rev-vdW-DF2 run on Sr4Bi2Sb (I-42d), Si on the Sb site (Si_Sb), 1 of 4 replaced finished: density of states within about 0.4 eV of the Fermi energy = 0.731 states/eV per atom
r2SCAN-L run on Hf2NbSb (P4/mmm), Ta on the Nb site (Ta_Nb), 12.5% Ta doping finished: density of states within about 0.4 eV of the Fermi energy = 0.665 states/eV per atom
DFT (r2SCAN) run on MoRu2Ni (P4/mmm), Co on the Ru site (Co_Ru), 1 of 16 replaced finished: density of states within about 0.4 eV of the Fermi energy = 0.726 states/eV per atom, near-EF spin polarization = 3.39 %, net magnetic moment of the simulation cell (spin only) = 2.122 Bohr magnetons, largest single-site spin moment (m_max) = 1.719 Bohr magnetons
DFT (r2SCAN) run on SnGe2 (C2/m) finished: density of states within about 0.4 eV of the Fermi energy = 0.056 states/eV per atom
rVV10 run on TiSnTaSe6 (P3m1), As on the Se site (As_Se) (site 6 of 6), 1 of 24 replaced finished: density of states within about 0.4 eV of the Fermi energy = 0.400 states/eV per atom
HISS run on La2PdCu3Sn4 (C222), Sb substituting for Sn (site 2 of 3), 1 in 12 finished: density of states within about 0.4 eV of the Fermi energy = 0.329 states/eV per atom
DFT (PBEsol) run on TiMoAlN (P-3m1), neutral Mo vacancy, 32-atom cell finished: density of states within about 0.4 eV of the Fermi energy = 0.453 states/eV per atom
r2SCAN+SOC run on SnSi3CGe3 (R3m), In substituting for Sn, 1 in 4 finished: density of states within about 0.4 eV of the Fermi energy = 0.110 states/eV per atom
DFT (r2SCAN) run on Fe3Al (Fm-3m), Li on the Al site (Li_Al), 1 of 8 replaced finished: density of states within about 0.4 eV of the Fermi energy = 0.699 states/eV per atom, near-EF spin polarization = -52.29 %, net magnetic moment of the simulation cell (spin only) = 60.46 Bohr magnetons, largest single-site spin moment (m_max) = 2.825 Bohr magnetons
WC run on Be17Ta2 (R-3m), neutral B in an interstitial position (B_i), 38-atom host supercell finished: density of states within about 0.4 eV of the Fermi energy = 0.172 states/eV per atom
HSE12s run on Pt4NiCu11 (Fmmm), neutral Pt-on-Cu antisite (site 5 of 5), 32-atom cell finished: density of states within about 0.4 eV of the Fermi energy = 0.319 states/eV per atom
r2SCAN+SOC run on Ta4W2Mo3 (P-3m1) finished: density of states within about 0.4 eV of the Fermi energy = 0.613 states/eV per atom
HSE06+D3(BJ) run on ikunolite (Bi4S3), neutral missing Bi atom (v_Bi) (6-fold site), 28-atom host supercell finished: density of states within about 0.4 eV of the Fermi energy = 0.224 states/eV per atom
DFT (r2SCAN) run on Th3NpO4Se4 (I4mm) (remark: doubtful) finished: density of states within about 0.4 eV of the Fermi energy = 0.267 states/eV per atom, near-EF spin polarization = 86.04 %
hybrid DFT (HSE06) run on Ba2Ir2SnSi (P4mm), neutral Si vacancy, 24-atom cell finished: density of states within about 0.4 eV of the Fermi energy = 0.516 states/eV per atom
optB86b-vdW run on A15 Nb3Pt (Pm-3n), Ta substituting for Pt, 1 in 8 finished: density of states within about 0.4 eV of the Fermi energy = 1.022 states/eV per atom
PBEsol+SOC run on Ti4CrN5 (R-3m) finished: density of states within about 0.4 eV of the Fermi energy = 0.454 states/eV per atom, largest single-site spin moment (m_max) = 2.297 Bohr magnetons, maximum magnitude of the site-projected orbital moment = 0.024 Bohr magnetons
BEEF-vdW run on Ti6V2CN3 (Cm), P on the N site (P_N) (site 2 of 3), 16.7% P doping finished: density of states within about 0.4 eV of the Fermi energy = 0.695 states/eV per atom
LAK run on Nb4Cr4CN3 (Amm2) finished: density of states within about 0.4 eV of the Fermi energy = 0.376 states/eV per atom
optB88-vdW run on Mg2YCu2Ge2 (R-3m), Sb on the Ge site (Sb_Ge), 1 of 8 replaced finished: density of states within about 0.4 eV of the Fermi energy = 0.242 states/eV per atom
rVV10 run on L12 TiAl3, Hg on the Al site (Hg_Al), 1 of 24 replaced finished: density of states within about 0.4 eV of the Fermi energy = 0.549 states/eV per atom
DFT (r2SCAN) run on Sr2Co2O5 (Cm), Rh on the Co site (Rh_Co) (site 1 of 2), 1 of 8 replaced finished: density of states within about 0.4 eV of the Fermi energy = 0.206 states/eV per atom, near-EF spin polarization = -57.73 %, net magnetic moment of the simulation cell (spin only) = 26 Bohr magnetons, largest single-site spin moment (m_max) = 2.818 Bohr magnetons
HISS run on MoPt4 (I4/mmm), Ag on the Pt site (Ag_Pt) (next to 12 Pt), 2.78% Ag doping finished: density of states within about 0.4 eV of the Fermi energy = 0.636 states/eV per atom
HISS run on A15 Ti3Au, Cu on the Ti site (Cu_Ti), 1 of 24 replaced finished: density of states within about 0.4 eV of the Fermi energy = 0.579 states/eV per atom